orthorhombic Co4Ni (001) (space group Immm) (6.1 Å film) was studied in PBEsol, where its magnetic moment equals 1.49 μB/atom.

tetragonal Mn2GaGe (110) (space group I4mm) (3.8 Å film) was studied in PBEsol (remark: doubtful), where its surface energy equals 1.93 J/m2.